Calculated properties

Formula	Space group	Case	Method	Surface energy of the lowest termination of (112) at the Au-rich limit [J/m²]	Work function of the lowest termination of (112) at the Au-rich limit [eV]
LaAu₂Al₂	P4/nmm, no. 129	face: (1 1 2), rich: Au	DFT (r2SCAN)	1.13	3.88